DFT results

formula & space group & case & method & remark & result & experiment \\
\hline
MoFe2 Laves phase & P63/mmc & (11-21) surface & r²SCAN & - & surface energy 2.7 J/m² & - \\
Cu$_2$CdSiTe$_2$S$_2$ & #5 & (100) slab & r²SCAN & - & surface energy 0.3 J/m² & - \\
BaMg$_2$O$_3$ & #71 & temperature: 300 & HSE06 & - & lattice thermal conductivity along c at 300 K by the Boltzmann equation in HSE06 7.37 W/(m K) & - \\
Cu2Ga2TeS3 & C2 & - & Boltzmann equation in r2SCAN & - & share of the lattice thermal conductivity that is tunnelling between modes at 300 K by the Boltzmann equation in r2SCAN 1.47 %; ratio of the best direction's lattice thermal conductivity to the worst's at 300 K by the Boltzmann equation in r2SCAN 1.24; lattice thermal conductivity in its worst direction at 300 K by the Boltzmann equation in r2SCAN 6.93 W/(m K); mean width of the phonons, as a share of their frequency, at 300 K by the Boltzmann equation in r2SCAN 2.68 %; mean lattice thermal conductivity in r2SCAN at 300 K 7.9 W/(m K) & - \\
Er$_2$InH$_2$ & #139 & - & HSE06 & - & energy of formation -0.7 eV per atom & - \\
ordered BeTe$_{0.6}$Se$_{0.4}$ & #5 & gap: HSE06, wavelength: 292, thickness: 500 & r2SCAN with independent particles and HSE06's gap, at long wavelengths & - & long-wave refractive index by independent particles 2.53; long-wave birefringence by independent particles 0.002 & - \\
ordered Mg$_{0.5}$Cd$_{0.5}$Te & #160 & (01$\bar{1}$5) slab & r2SCAN+rVV10 & may be polar & surface energy 0.6 J/m² & - \\
Sc$_3$Zr$_5$N$_8$ & #166 & - & r²SCAN & - & bulk modulus 244 GPa & - \\
Sr3PuN4 & Fmm2 & (120) surface & r²SCAN & - & surface energy 1.1 J/m² & - \\
Zn$_3$CoFe$_8$O$_{16}$ & #115 & - & HSE06 & - & theoretical band gap 2.5 eV & - \\
BiPtSe & #198 & - & PBEsol & - & resistivity at 300 K of a square wire 8 nm wide 76.7 μΩ cm & - \\
Sc3Pt2 & P4/mbm & - & r2SCAN+rVV10 & - & density 8.97 g/cm³; energy above competing phases 53 meV/atom; cohesive energy 6.06 eV/atom; states at Fermi level 0.60 per eV per atom & - \\
NaPaO$_3$ & #221 & (100) slab & r²SCAN & - & ionization potential 4.1 eV & - \\
FeCr$_2$Se$_4$ & #12 & - & r²SCAN & - & density 5.81 g/cm³; energy above competing phases 23 meV/atom; cohesive energy 3.80 eV/atom & density = 5.71 g/cm³ (monoclinic, NiAs-related, X-ray) \\
Rb2HgSnTe4 (rubidium mercury tin telluride) & I-42m & - & AMSET without the carriers' screening of phonons (r2SCAN's bands fitted to HSE06's, with spin-orbit coupling) & - & mobility of electrons at 900 K by AMSET 24 cm²/(V s); peak power factor with electrons at 900 K by AMSET 4.3 μW/(cm K²); Seebeck coefficient with 10¹⁹ electrons per cm³ at 900 K by AMSET -292 μV/K; peak figure of merit with electrons at 900 K for an assumed lattice 0.32; mobility of electrons at 900 K by AMSET along the second-best axis 23 cm²/(V s); rate at which polar phonons scatter electrons in the pure crystal at 900 K 199.1 per ps & - \\
magnesium monoxide & #216 & - & r²SCAN & - & theoretical band gap 4.3 eV & MgO (phase not stated): band gap = 7.8 eV (bulk value, approximate) \\